Simulation summary

tetragonal Zr-Ag-In compound ZrAg2In (space group P4mm), (110)-oriented surface, thickness t = 9.0 Å; MS-PBEl (remark: doubtful: it includes the strain energy of another functional's geometry); surface energy γ 1.1 J/m2
rhombohedral titanium silver sulfide (Ti3AgS6) (space group R-3), (11-20)-oriented surface, thickness t = 11.7 Å; BEEF-vdW (remark: doubtful: it includes the strain energy of another functional's geometry); surface energy γ 0.5 J/m2
rhombohedral Pd-Ni compound PdNi3 (space group R-3m), (10-10)-oriented surface, thickness t = 4.4 Å; SOGGA (remark: doubtful: it includes the strain energy of another functional's geometry); surface energy γ 2.4 J/m2
hexagonal strontium gold arsenide (SrAuAs) (space group P63/mmc), (11-20)-oriented surface, thickness t = 4.5 Å; DFT (r2SCAN); surface energy γ 0.8 J/m2
orthorhombic La-Pt-Al compound LaPt3Al2 (space group Cmcm), (110)-oriented surface, thickness t = 19.0 Å; hybrid DFT (HSE06) (remark: doubtful: it includes the strain energy of another functional's geometry); surface energy γ 1.5 J/m2
MgHfBi (space group P4/nmm), (100) surface, 8.7 Å film; HISS+SOC (remark: doubtful: it includes the strain energy of another functional's geometry); surface energy γ 1.1 J/m2
monoclinic tribarium tungstate (Ba3WO6) (space group C2/m), (010)-oriented surface, thickness t = 9.1 Å; PET-MAD-S 1.6 (machine-learned potential); surface energy γ 1.0 J/m2
tetragonal barium iridium rhodium silicide (BaIrRhSi2) (space group I-4m2), (100)-oriented surface, thickness t = 4.1 Å; DFT (r2SCAN); surface energy γ 1.4 J/m2